{"formula": "(100)-oriented orthorhombic Hf₀.₅Zr₀.₅O₂ on amorphous SiO₂", "case": "Si atom (bonded to 3 O at 1.61 to 1.66 Å and 1 Si at 2.27 Å; 2.6 Å from the defect's centre; 1.6 Å into the amorphous SiO2 from the interface) at an O vacancy (charge 0; 0.6 Å into the amorphous SiO2 from the interface) in a stack", "xc": "PBEsol ΔSCF on HSE06 geometries", "remark": "atoms' shifts narrowly missed their lab check; one small model of the interface; the alloy is an ordered stand-in; includes a wider rearrangement of the stack; the frozen core made Si's shifts 12% too large in test molecules", "ΔEB(Si 2p) referenced to the average line position inside the a-SiO₂ layer without the defect [eV]": -1.35, "ΔE_init(Si 2p) relative to the mean binding energy inside defect-free a-SiO₂ [eV]": -0.60, "final-state term in ΔEB(Si 2p), taking the interior mean of the defect-free amorphous SiO₂ as zero [eV]": -0.75}
{"formula": "nitrided Si(001)/SiO₂ stack", "case": "Si atom (bonded to 2 O at 1.62 to 1.66 Å and 2 Si at 2.34 Å; bonded to the added O; 1.3 Å into the Si from the interface) at a regular Si-Si bond with added O (charge 0; 1.1 Å into the Si from the interface) in a stack", "xc": "HSE06 ΔSCF", "remark": "atoms' shifts narrowly missed their lab check; one small model of the interface; the frozen core made Si's shifts 12% too large in test molecules", "Si 2p chemical shift relative to the same atom in the absence of the defect [eV]": 0.65}